Within PBE, ZrTa<sub>2</sub>IrCo<sub>8</sub> [Cm, no. 8] is found to have a Zr-site bond length averaged over the 12 nearest neighbours of 2.637 angstrom.